First-principles data

DD-r²SCANH with spin-orbit coupling gives Ga3Mo4Se10S [P321, #150] an excess of the least direct gap over the band gap by DD-r2SCANH of 0.27 eV. DD-r²SCANH with spin-orbit coupling predicts that WMoS4 [P-6m2, #187] has an excess of the least direct gap over the band gap by DD-r2SCANH of 0.36 eV.